Task: estimate the rev-vdW-DF2//r2SCAN+rVV10 result for the reaction H* + H* → H2(g) (recombinative desorption) with one atom from each of two neighbouring top atoms that aren't dimerised (SiH-H and GeH-H) on H-covered Si(001)-2×1 (2.36 nm² cell) (remark: r2SCAN+rVV10 missed its lab check on barriers; a lower path may exist).
Answer: reaction barrier 2.23 eV and reverse barrier from the adsorbed products 2.25 eV

Task: estimate the r2SCAN+rVV10 result for the etch step (*N)2(*NH)Si(OH) + H2O(g) → (*N)2Si(OH)2···*NH2 (H2O adding across the Si-N back bond (to *NH)) on β-Si3N4(0001) surface with 6.0 OH groups and 6.0 NH groups per nm² (1.50 nm² surface cell) (remark: this method missed its lab check on barriers; the surface is metastable, as it has a lower form).
Answer: barrier height ΔE‡ above the adsorbed pre-reaction complex 2.00 eV, transition-state energy relative to the separated reactants 1.37 eV and ΔE‡_rev 0.48 eV

Task: estimate the ωB97M-V//r2SCAN+rVV10 result for the etch step (*O)2Si(OH)2 + HF(g) → (*O)2SiF(OH) + H2O(g) (HF replacing OH, with a neighbouring group of the surface as the proton's relay) on amorphous SiO2 with a surface OH concentration of 4.1 × 10¹⁴ cm⁻² (Si site with initial Si–O bond lengths of 1.60, 1.63, 1.64 and 1.64 Å, cell area 1.45 nm²) (remark: r2SCAN+rVV10 missed its lab check on barriers; one patch of a glass that a learned potential made; one site of one small amorphous model; the surface is metastable, as it has a lower form).
Answer: barrier height measured from the adsorbed state 0.98 eV, transition-state energy relative to the separated reactants 0.28 eV and reverse barrier from the adsorbed products 0.64 eV

Task: estimate the RPBE//r2SCAN+rVV10 result for the reaction Ge2H6(g) + H* → GeH3* + GeH4(g) (exchange with a surface group; the molecule's Ge atom gives one of its own H atoms to the leaving group, and takes the surface's) at a surface Ge atom next to Si on H-covered Si(001)-2×1 (2.36 nm² cell) (remark: not checked against measurements).
Answer: ΔE‡ (from the adsorbed state) 1.20 eV, transition-state energy relative to the separated reactants 1.58 eV, reverse barrier from the adsorbed products 1.49 eV and ΔE‡_overall, largest rise from any state to a subsequent one, desorption step included 1.58 eV

Q: What does RPBE//r2SCAN+rVV10 give for the reaction SiMe3* → SiMe2* + Me* (further dissociation; following SiMe3(NMe2) → SiMe3* + NMe2*; the grafted Si is bonded to three Cu of the surface) on bare Cu(111) surface (0.88 nm² surface cell) (remark: not checked against measurements)?
A: The reaction barrier is 1.26 eV and the backward reaction barrier is 0.32 eV.

Q: What does r2SCAN+rVV10 give for the reaction C6H11O* + H2O → C6H12O + OH* at a full inhibitor layer of 3-hexyne (bound by hexyne + H* → C6H11*; 2.8 per nm²) on Cu2O(100) with 5.6 bridging OH per nm² (a model of copper's native oxide) (1.43 nm² cell) (remark: this method missed its lab check on layers' densities and losses; the adsorbed and transition states count from slightly different forms of the surface; the reference surface relaxed to a lower form)?
A: The barrier height measured from the adsorbed state is 0.85 eV.

Task: estimate the r2SCAN+rVV10 result for the reaction Ru(dmbd)(CO)3 → Ru(dmbd)(CO)2* + CO (Ru(dmbd)(CO)3 = tricarbonyl(2,3-dimethylbutadiene)ruthenium) on hydroxylated m-ZrO2(-111) with 4.5 bridging OH/nm² (1.33 nm² supercell) (remark: this method missed its lab check on barriers).
Answer: barrier height measured from the adsorbed state 1.39 eV and transition-state energy relative to the separated reactants 0.45 eV

Q: What does r2SCAN+rVV10 give for the reaction MoF6 → MoF5* + F* (dissociative adsorption) on bare Ru(0001) surface (1.01 nm² surface cell) (remark: this method missed its lab check on barriers; a barrierless path may exist)?
A: The ΔE‡ (from the adsorbed state) is 0.05 eV, the transition-state energy relative to the separated reactants is -2.28 eV, the backward reaction barrier is 0.47 eV and the E_a,overall (largest energy increase from any state to a later one) is 0.05 eV.

Q: What does HSE06-D3(BJ)//r2SCAN+rVV10 give for the reaction MoO2Cl* + H2 → MoHOCl(OH)* on amorphous Ta2O5 with 4.7 OH per nm², carrying the product of O-H* + MoO2Cl2 → O-MoO2Cl* + HCl (1.27 nm² cell) (remark: not checked against measurements; one patch of a glass that a learned potential made; the adsorbed and transition states count from slightly different forms of the surface; the precursor's own reaction is doubtful; the reference surface relaxed to a lower form; the slab has a lower form)?
A: The barrier height measured from the adsorbed state is 1.57 eV.

Task: estimate the r2SCAN+rVV10 result for the reaction ZnEt2 → ZnEt* + Et* (ZnEt2 = diethylzinc) on amorphous Al2O3 with 7.2 OH per nm² (1.11 nm² cell) (remark: this method missed its lab check on barriers; a higher saddle may lie on the way; a lower path may exist; one patch of a glass that a learned potential made; other bonds change too; the slab has a lower form).
Answer: barrier height measured from the adsorbed state 1.21 eV and transition-state energy relative to the separated reactants 0.09 eV

Q: What does RPBE//r2SCAN+rVV10 give for the reaction C4H11OSi* → CH3* + C3H8OSi* at a full inhibitor layer of methoxytrimethylsilane (bound by SiMe3(OMe) → SiC4H11O* + ½ H2; 2.7 per nm²) on bare W(110) surface (1.48 nm² supercell) (remark: r2SCAN+rVV10 missed its lab check on layers' densities and losses; other bonds change too; some of the layer's molecules broke further as it was packed)?
A: The activation energy barrier is 1.30 eV.

Q: What does rev-vdW-DF2//r2SCAN+rVV10 give for the reaction BH2* → BH* + H* (decomposition of an adsorbed fragment; the group's H moves to a surface Ge atom that is three or more bonds from its site, and its B atom bonds to a surface Ge atom that is two bonds from its site) at the two atoms of one dimer (Ge-BH2 and Ge-H) on otherwise uncovered germanium (001) surface with 2×1 periodicity (2.56 nm² surface cell) (remark: r2SCAN+rVV10 missed its lab check on barriers; a state with two lone dangling bonds may have a lower, spin-polarized form; the surface rearranged as it relaxed)?
A: The reaction barrier is 1.84 eV and the backward reaction barrier is 1.24 eV.

Task: estimate the HSE06-D3(BJ)//r2SCAN+rVV10 result for the reaction SiH2(g) + H* → SiH3* (insertion in a surface bond) at a surface Si atom on H-terminated 4H-SiC(11-20) (1.07 nm² surface cell) (remark: not checked against measurements).
Answer: ΔE‡ (from the adsorbed state) 0.09 eV and backward reaction barrier 1.66 eV

Q: What does r2SCAN+rVV10 give for the reaction N-AlEt2* + H → N-AlEt* + C2H6 (ligand's removal by a hydrogen atom; following N-H* + AlEt3 → N-AlEt2* + C2H6; the grafted Al is bonded to one N and one NH2 of the surface) on AlN(10-10) fully covered by NH2 on the top Al sites and H on the top N sites, one per site (0.93 nm² surface cell) (remark: not checked against measurements)?
A: The ΔE‡ (from the adsorbed state) is 0.64 eV, the transition-state energy relative to the separated reactants is 0.46 eV, the reverse barrier from the adsorbed products is 2.10 eV and the ΔE‡_overall, largest rise from any state to a subsequent one, desorption step included is 0.64 eV.

Q: What does rev-vdW-DF2//r2SCAN+rVV10 give for the reaction NH3(g) + H* → NH2* + H2(g) (exchange with a surface group; the molecule's H atom bonds to the surface group's H atom, and the rest of the molecule stays on the surface) at a surface Ga atom on otherwise clean GaN(10-10) surface (1.32 nm² surface cell) (remark: not checked against measurements)?
A: The ΔE‡ (from the adsorbed state) is 1.75 eV, the transition-state energy relative to the separated reactants is 0.18 eV and the reverse barrier from the adsorbed products is 0.56 eV.

Task: estimate the optB88-vdW//r2SCAN+rVV10 result for the reaction Mo(NMe2)4 → C8H23MoN4* + H* (by C-H scission, on the surface's metal atoms; Mo(NMe2)4 = tetrakis(dimethylamido)molybdenum) at a full inhibitor layer of acetic acid (bound by AcOH → C2H3O2* + ½ H2; 5.6 per nm²) on bare TiN(100) (1.78 nm² cell) (remark: not checked against measurements; from a constrained structure, not a true saddle; its electronic state is in doubt).
Answer: barrier height measured from the adsorbed state 3.37 eV